Calculated properties

WIrPt2(001) slab (space group I-4m2) by DFT-r2SCAN -> electron work function 4.73 eV
Nb3Rh2B4(141) slab (space group Immm) by DFT-r2SCAN -> electron work function 4.53 eV
Ni8In3GaN2(001) slab (space group P21/m), nonmagnetic calculation by DFT-r2SCAN -> electron work function 4.45 eV
Cu2Te3 (space group C2/m), (112) surface by rev-vdW-DF2 -> electron work function 5.04 eV
Hf6(CN2)C2N3(01-15) slab (space group P-3m1) by DFT-r2SCAN -> electron work function 2.71 eV
In (space group I4/mmm), (100) surface by DFT-r2SCAN -> electron work function 3.93 eV [experimental value: In (I4/mmm): work function = 4 eV]
ZrMnGe(20-21) slab (space group P-62m) by DFT-r2SCAN -> electron work function 3.96 eV
BaZr5P6 (space group P-3m1), (10-10) surface by DFT-r2SCAN -> electron work function 3.67 eV
CuSi2P3(100) slab (space group Imm2) by DFT-r2SCAN -> electron work function 5.13 eV
Ru3Ga2Al2 (space group I4/mmm), (001) surface by DFT-r2SCAN -> electron work function 3.52 eV
PaTaC2(111) slab (space group Pnma) by DFT-r2SCAN -> electron work function 3.40 eV
Pd2Hg2Al(170) slab (space group Cmmm) by DFT-r2SCAN -> electron work function 4.49 eV
Co3Ir3Al2(104) slab (space group P4/mmm) by DFT-r2SCAN -> electron work function 4.98 eV
MnSn(210) slab (space group Pnma) by DFT-r2SCAN -> electron work function 4.22 eV
CoIr2(10-10) slab (space group P63/mmc) by DFT-r2SCAN -> electron work function 5.23 eV
V2Ru(110) slab (space group I4/mmm) by DFT-r2SCAN -> electron work function 4.62 eV